DFT-PBEsol run on Cr7Ge (chromium germanide) (space group Pm-3) finished: calculated E_gap = 0.0 eV
HSEsol run on ε-tantalum nitride (space group P-62m) (remark: without LO-TO splitting) finished: highest optical phonon frequency at Γ = 730 cm⁻¹